When Ir at the Ga position in beta-gallium oxide (C2/m, no. 12) (octahedral Ga site, neutral, 1e20 defects/cm³, averaged over directions) is calculated with r²SCAN + T-matrix and Boltzmann transport (remark: this method missed its lab check; probably a little high, from the phonon mesh), the reduction of the lattice thermal conductivity at 300 K is 11 % and the added thermal resistivity at 300 K is 6.4 m K/kW.